DFT results

Within r2SCAN, an O atom (bonded to 3 In and 1 Ga; 3.78 Å from the defect) at an O vacancy holding two H (charge 0; as two H on metals; the missing O was bonded to 1 In and 2 Ga; nearest metals Ga at 2.0 Å, Ga at 2.1 Å, In at 2.4 Å, In at 2.9 Å and Ga at 3.6 Å) in amorphous indium gallium oxide with an atomic In:Ga ratio of 2:1 (remark: such values missed their lab check; a learned potential made the glass) is found to have a ¹⁷O quadrupole coupling constant (C_Q) of -2.80 MHz and an electric-field-gradient (EFG) asymmetry η of 0.42.
Within HSE06 on r2SCAN geometries, an O atom (bonded to 4 Ga at 1.95 to 2.11 Å) in amorphous indium gallium oxide with an atomic In:Ga ratio of 1:5 (pristine structure from quench run 5) (remark: such values missed their lab check; a learned potential made the glass) is found to have a ¹⁷O quadrupole coupling constant (C_Q) of 2.94 MHz.
Within r2SCAN, an O atom (bonded to 3 In; 3.97 Å from the defect) at interstitial H (charge -1; as H on metal; nearest metals Ga at 1.6 Å, In at 2.0 Å, In at 3.1 Å, In at 3.3 Å and In at 3.4 Å) in a-In–Ga–Zn–O with cation ratio In:Ga:Zn = 4:1:1 (remark: such values missed their lab check; a learned potential made the glass; usually not the lowest form at this charge; includes a lasting rearrangement of the glass) is found to have a ¹⁷O quadrupole coupling constant (C_Q) of 4.60 MHz and an electric-field-gradient (EFG) asymmetry η of 0.18.
Within HSE06 on r2SCAN geometries, an O atom (bonded to 1 Ga and 2 Zn; 3.16 Å from the defect) at an O vacancy (charge 0; the missing O was bonded to 1 Ga and 2 Zn; nearest metals Ga at 1.5 Å, Zn at 1.5 Å, Zn at 1.9 Å, Ga at 3.0 Å and Zn at 3.3 Å) in amorphous gallium zinc oxide with an atomic Ga:Zn ratio of 1:2 (remark: such values missed their lab check; a learned potential made the glass; the sign means little, as η is near 1) is found to have a ¹⁷O quadrupole coupling constant (C_Q) of 3.31 MHz.